## triclinic MoCo$_3$Si$_3$Ge (P1)
PET-OMat-S (machine-learned potential) results
B$_0$: 176 GPa